{"formula": "hydrogenated amorphous silicon carbide (a-SiC:H, 42 at.% H, Si40C44H60 cell)", "case": "reaction Si-H + HBr → Si-Br + H2 of one molecule with one Si-H bond, attacked Si[1H, 1C, 2Si] on a typical 1.48 Å bond, leaving H[1Si]", "xc": "r²SCAN on r²SCAN+rVV10 geometries", "remark": "not checked against measurements; the glass is a bond-switching model; other bonds change too; the molecule is no longer intact at the start; includes a lasting rearrangement of the glass", "energy of the pre-reaction complex relative to the gas-phase molecule and the bare glass [eV]": 0.14}